{"formula": "Hf₂SSe₂Te", "sg": "Cm, no. 8", "xc": "PBE+D3(BJ)", "remark": "doubtful", "near-Fermi-level density of states (DOS, window half-width ≈ 0.4 eV) [states/eV per atom]": 0.152}
{"formula": "SrCu₂Sb₂ (strontium copper antimonide)", "sg": "P4/nmm, no. 129", "case": "-1% biaxial strain in the (001) plane", "xc": "rev-vdW-DF2", "cell volume per atom [Å^3/atom]": 23}
{"formula": "KTlCl₂ (potassium thallium chloride)", "sg": "P3̄m1, no. 164", "xc": "PBE", "directionally averaged hole effective mass (harmonic mean) [mₑ]": 1.216, "GH [GPa]": 8.12, "modulus of elasticity (Hill average) [GPa]": 21.68, "elastic constant C11 [GPa]": 27.72, "elastic constant C12 [GPa]": 17.61}
{"formula": "YSeH", "sg": "P6̄m2, no. 187", "case": "+1.5% biaxial strain in the (0001) plane, other dimensions held", "xc": "revPBE", "calculated direct band gap [eV]": 1.940}
{"formula": "Li₂SrHfGe₂ (lithium strontium hafnium germanide)", "sg": "P6̄2m, no. 189", "case": "-3.6% uniaxial strain along [11-20]", "xc": "PET-MAD-S 1.6+D3(BJ) (machine-learned potential)", "cell volume per atom [Å^3/atom]": 19}
{"formula": "Al₄Se₃S", "sg": "P3m1, no. 156", "xc": "PET-MAD-S 1.6+D3(BJ) (machine-learned potential)", "lowest optical phonon frequency at Γ (imaginary shown as negative) [1/cm]": 21.66}
{"formula": "zinc-blende beryllium selenide", "sg": "F4̄3m, no. 216", "xc": "LDA", "cell volume per atom [Å^3/atom]": 16}
{"formula": "anatase titanium dioxide", "case": "-1% uniaxial strain along [001]", "xc": "GFN1-xTB (tight binding)", "calculated direct band gap [eV]": 1.764, "expt.": "unstrained TiO2 (anatase, I41/amd): smallest direct gap = 3.5 eV"}